AlFe₆Rh (space group P4/mmm)
functional: r2SCAN meta-GGA
formation energy from the elements: -0.1 eV per atom

La3RuGe3 (space group C2/m)
functional: r2SCAN meta-GGA
mass per unit volume: 7.07 g/cm3
energy relative to competing phases: 55 meV/atom
cohesive energy per atom: 5.08 eV per atom
N(E_F): 0.45 per eV per atom